Simulation summary

- AlInBaGe2 [P3m1]: DFT-r2SCAN ΔHf -0.43 eV atom⁻¹
- Ga2SSe2 [I4_1md]: DFT-PBEsol Debye temperature derived from elastic moduli 184.9 K